Ga2AlAs3 (gallium aluminum arsenide) (P3m1), +3.6% biaxial strain in the (0001) plane
functional: r²SCAN
remark: without LO-TO splitting
ω_max(Γ): 370 cm⁻¹

Sc2InGaN4 (scandium indium gallium nitride) (P3m1)
functional: GGA-PBEsol
average volume per atom: 13.7 Å^3/atom

SrZnOS (P63mc)
functional: mBJ
reciprocal of the direction-averaged inverse hole effective mass: 1.341 m₀

Hf3WN4 (hafnium tungsten nitride) (Cmmm)
functional: HSE
mean density of states in a window of roughly ±0.2 eV centred on EF: 0.188 states/eV per atom

LuInGa2N4 (P3m1)
functional: GGA-PBEsol
remark: doubtful
relative permittivity εr (electronic contribution, averaged over directions): 7.000
mean κ_lat (T = 300 K): 37.13 W/m·K
phonon thermal conductivity perpendicular to the c-axis at room temperature: 46.80 W/m·K
c-axis lattice thermal conductivity at room temperature: 17.79 W/m·K
average κL at room temperature (isotopically pure): 38.13 W/m·K
directionally averaged long-wavelength refractive index: 2.646

ScAgS2 (scandium silver sulfide) (P-421m)
functional: HSE12s
average volume per atom: 19.4 Å^3/atom

intermetallic EuNi3 (R-3m)
functional: GGA-PBEsol
single-crystal elastic constant C12: 64.37 GPa
single-crystal elastic constant C13: 31.11 GPa
single-crystal elastic constant C33: 134.3 GPa
single-crystal elastic constant C44: 17.51 GPa
max. atomic spin moment ms: 6.596 Bohr magnetons
νH: 0.296

Ta2O5 (Pmmn), +1.6% biaxial strain in the (100) plane, other dimensions held
functional: DFT-LDA
calculated energy band gap: 2.40 eV
measured: unstrained Ta2O5 (phase not stated): band gap = 4.1 eV (approximate value)

LaAlSeS (Pm), -0.8% biaxial strain in the (001) plane
functional: GGA-PBEsol
lowest optical phonon frequency at Γ (imaginary shown as negative): 114.9 cm⁻¹

LaPbSbO6 (P312), at 10 GPa
functional: BLYP
remark: without LO-TO splitting
ω_max(Γ): 649 cm⁻¹

Ba2CuZnSn2 (P-6m2)
functional: optB88-vdW
average volume per atom: 32.1 Å^3/atom

Y2H2SeS3 (Pm)
functional: DD-r²SCANH
calculated energy band gap: 3.71 eV